Pt2GeSi (space group P21) (with the lattice vectors of Co2GeSi) was studied in DFT (PBE), where its avg. NN distance rNN equals 2.337 angstrom and its average Pt-site bond length (13 nearest neighbors) equals 2.615 angstrom. Re3B (space group Cmcm) (+1% [010] uniaxial strain) was studied in DFT (PBE), where its longest Re bond length in the first coordination shell equals 2.255 angstrom and its ⟨ε⊥⟩ equals -0.330 %. Within DFT (PBEsol), AuLiF6 (space group R-3) ((0001) in-plane biaxial strain of +0.8%) (remark: without LO-TO splitting) is found to have a highest phonon wavenumber at q = 0 (without LO–TO splitting) of 614 1/cm. Within DFT (PBEsol), SiGe (space group Imm2) ((001) in-plane biaxial strain of -1%) is found to have a calculated energy band gap of 0.0 eV. In the lab, Si0.5Ge0.5 (alloy, amorphous) shows an optical gap of 1.43 eV (film, hydrogenated a-Si,Ge:H, about 50 at.% Ge, magnetron sputtered, Tauc plot). ZnSiSb2 (space group P4/mmm) was studied in DFT (PBEsol), where its atomic volume equals 21 Å³/atom. Within DFT (PBEsol), V4AgLuO12 (space group P-1) ((001) in-plane biaxial strain of +1%) is found to have an atomic volume of 15 Å³/atom. SrHfO3 (space group P63/mmc) was studied in DFT (PBEsol), where its reciprocal of the direction-averaged inverse hole effective mass equals 1.605 mₑ. Within optB88-vdW, MoTaS4 (space group P-6m2) (remark: without LO-TO splitting) is found to have a highest phonon wavenumber at q = 0 (without LO–TO splitting) of 434 1/cm. SnSrO2 (space group P4mm) was studied in rev-vdW-DF2, where its average electron effective mass equals 0.39 mₑ. Within HSE06@PBE, GeSiO4 (space group C2) ((001) in-plane biaxial strain of +4.5%) is found to have a calculated energy band gap of 6.0 eV. MoLaCaTlO6 (space group F-43m) was studied in AM05, where its reciprocal of the direction-averaged inverse hole effective mass equals 1.073 mₑ. Within DFT (PBEsol), IrPt (space group R-3m) is found to have an atomic volume of 15 Å³/atom.